crystal; case; functional; remark; log10 of the reaction probability per collision from the gas (300 °C, if the layer doesn't block it)
the reaction MoCp(CO)2(NO)* → MoCp(CO)2* + NO* on Mo(110) precovered with 4.6 NH per nm²; 1.75 nm² cell; harmonic transition-state theory on r²SCAN+rVV10//rev-vdW-DF2; "the same calculation in rev-vdW-DF2 missed its lab check on clean surfaces' barriers; the saddle has no imaginary mode on a rigid slab; a lower path, on which other bonds change too, may exist; may be too fast, as any rise to the separated fragments isn't counted"; 0.0
the reaction Ir(CH2CHCH2)3* → Ir(CH2CHCH2)2* + CH2CHCH2* on Ir(111) precovered with 7.4 O per nm²; 1.61 nm² cell; harmonic transition-state theory on r²SCAN+rVV10//rev-vdW-DF2; "the same calculation in rev-vdW-DF2 missed its lab check on clean surfaces' barriers; any barrier to entering the layer is left out; may be too fast, as any rise to the separated fragments isn't counted"; 0.0